Calculated properties

| crystal | symmetry | method | result |
|---|---|---|---|
| Cs2AgBiBr6 | Fm-3m | r2SCAN meta-GGA | energy of the lowest opposite-spin conduction state above the conduction band minimum 0.00 eV; energy separation to the next conduction band at the CBM 2.25 eV; smallest separation ΔE_min to the next band for near-edge hole states 0.56 eV; hole effective mass in the lightest direction 0.41 mₑ; hole effective mass in the heaviest direction 0.41 mₑ; abs(E_v↑ − E_v↓) 0.00 eV |
| β-tin tetraborate | - | a calculation of effective masses (r²SCAN on HSE06's structure, without spin-orbit coupling) | energy of the lowest opposite-spin conduction state above the conduction band minimum 0.00 eV; energy separation to the next conduction band at the CBM 1.08 eV; smallest separation ΔE_min to the next band for near-edge hole states 0.15 eV; hole effective mass in the lightest direction 1.57 mₑ; hole effective mass in the heaviest direction 2.02 mₑ; abs(E_v↑ − E_v↓) 0.00 eV |
| rhombohedral Na1 O2 Tl1 | R-3m | r2SCAN meta-GGA | energy of the lowest opposite-spin conduction state above the conduction band minimum 0.00 eV; energy separation to the next conduction band at the CBM 4.84 eV; smallest separation ΔE_min to the next band for near-edge hole states 0.00 eV; hole effective mass in the lightest direction 2.11 mₑ; hole effective mass in the heaviest direction 8.67 mₑ; abs(E_v↑ − E_v↓) 0.00 eV |
| orthorhombic Ag1 P1 Pt1 S2 | Cmc21 | a calculation of effective masses (r²SCAN on HSE06's structure, without spin-orbit coupling) | energy of the lowest opposite-spin conduction state above the conduction band minimum 0.00 eV; energy separation to the next conduction band at the CBM 0.86 eV; smallest separation ΔE_min to the next band for near-edge hole states 0.49 eV; hole effective mass in the lightest direction 0.30 mₑ; hole effective mass in the heaviest direction 1.29 mₑ; abs(E_v↑ − E_v↓) 0.00 eV |
| orthorhombic As1 Ga1 Mg2 N4 | Pmn21 | a calculation of effective masses (r²SCAN on HSE06's structure, without spin-orbit coupling) | energy of the lowest opposite-spin conduction state above the conduction band minimum 0.00 eV; energy separation to the next conduction band at the CBM 1.86 eV; smallest separation ΔE_min to the next band for near-edge hole states 0.04 eV; hole effective mass in the lightest direction 0.69 mₑ; abs(E_v↑ − E_v↓) 0.00 eV; splitting between the top two valence bands at the VBM 0.09 eV |
| orthorhombic Ge1 K2 O4 Zn1 | Pca21 | a calculation of effective masses (r²SCAN on HSE06's structure, without spin-orbit coupling) | energy of the lowest opposite-spin conduction state above the conduction band minimum 0.00 eV; energy separation to the next conduction band at the CBM 1.14 eV; smallest separation ΔE_min to the next band for near-edge hole states 0.00 eV; hole effective mass in the lightest direction 31.05 mₑ; abs(E_v↑ − E_v↓) 0.00 eV; splitting between the top two valence bands at the VBM 0.03 eV |
| GaNbO3 | C2/m | a calculation of effective masses (r²SCAN on HSE06's structure, without spin-orbit coupling) | energy of the lowest opposite-spin conduction state above the conduction band minimum 0.00 eV; energy separation to the next conduction band at the CBM 0.50 eV; smallest separation ΔE_min to the next band for near-edge hole states 0.48 eV; hole effective mass in the lightest direction 0.99 mₑ; hole effective mass in the heaviest direction 32.93 mₑ; abs(E_v↑ − E_v↓) 0.00 eV |
| orthorhombic Na1 P2 S6 Sc1 | Fdd2 | a calculation of effective masses (r²SCAN on HSE06's structure, without spin-orbit coupling) | energy of the lowest opposite-spin conduction state above the conduction band minimum 0.00 eV; energy separation to the next conduction band at the CBM 0.12 eV; smallest separation ΔE_min to the next band for near-edge hole states 0.00 eV; hole effective mass in the lightest direction 2.04 mₑ; hole effective mass in the heaviest direction 7.08 mₑ; abs(E_v↑ − E_v↓) 0.00 eV |